Simulation summary

When the (010) facet of lithium metathiogermanate (Li2GeS3) (space group Cc) is calculated with r2SCAN+rVV10, the specific surface energy is 0.59 J/m2.
We ran r2SCAN on the (110) facet of gadolinium ruthenate (Gd2Ru2O7) (space group Fd-3m) and found that its specific surface energy is 1.41 J/m2.
When the Li4BaPd2 (110) surface (space group P42/mnm) is calculated with r2SCAN, the specific surface energy is 0.58 J/m2.
When the CaCdZn2Se4 (101) surface (space group I-4) is calculated with r2SCAN+rVV10, the specific surface energy is 0.63 J/m2.
We ran r2SCAN+rVV10 on the (110) surface of Ca2W3O8 (space group Cm) and found that its specific surface energy is 1.38 J/m2.
When the (101) facet of (C4H4N2)(C2I2) (space group P-1) is calculated with r2SCAN+rVV10, the specific surface energy is 0.12 J/m2.
We ran r2SCAN+rVV10 on the Sr3CaTi4O12 (20-3) surface (space group C2) and found that its specific surface energy is 1.32 J/m2.
We ran r2SCAN+rVV10 on the Sr3SbBO3 (10-12) surface (space group P63/mmc) and found that its specific surface energy is 0.99 J/m2.